Calculated properties

CH₃ON₅ (space group Cc) was studied in r2SCAN+rVV10, where its cell volume per atom equals 9 Å3/atom.
Within a search for surface states (r2SCAN), La₄Ba₃O₉ (space group R3) (remark: may differ on a face or cut of like energy; a learned potential puts a cut that couldn't be used 0.19 J/m² lower) is found to have a computed in-gap extent of unoccupied surface states below the bulk CBM of 1.00 eV, a computed in-gap extent of occupied surface states above the bulk VBM of 0.03 eV and a computed energy range of the band gap covered by surface states of 1.03 eV.
Sr23NiNb4O32 (space group P1) was studied in DFT (r2SCAN) (remark: the magnetic order is undecided), where its net magnetization equals 0.0 μB per atom.
ZnTi₂O (space group Cmcm) was studied in DFT (r2SCAN), where its formation enthalpy equals -1.5 eV/atom.